Compound	Space group	Case	Functional	Remark	Calculated E_gap [eV]	experimental value
BaSrCa3Te5	Cm	-	r²SCAN	-	1.95	-
Cu3AgCl4	I-42m	-1.6% (001) biaxial strain	evGW@r2SCAN	-	2.18	-
FeGaGe	F-43m	-	PBEsol+DMFT	-	0.00	-
Fr2Ag3Cl5	C2/m	in the Fr2Na3Cl5 lattice	HSE06	-	3.57	-
AlB2P2As	I-4m2	-	evGW0@r2SCAN	-	1.49	-
SrGaAlTe4	P4/nbm	-	Hartree-Fock	-	6.89	-
HgZnTe2	Pmc2_1	-	SCAN0	-	1.67	-
BaGa2Se2Te2	Cccm	-	PBE0	-	2.53	-
Cu3AsS4	P-43m	+2.4% (001) biaxial strain	HSE06	doubtful	0.34	unstrained Cu3AsS4 (phase not stated): band gap = 1.24 eV (298 K)
CaPdBr5	C2/c	-	HSE06	-	0.00	-
HgBe2SSe2	P3m1	-	MS-B86bl	-	0.80	-
full-Heusler NbFe2Al	Fm-3m	+2% biaxial strain in the (110) plane, other dimensions held	OFR2	-	0.32	-